Calculated properties

Within r2SCAN, rhombohedral Mn1 Pd2 Sn4 in R-3m is found to have a DOS at the Fermi level of 0.35 per eV per atom.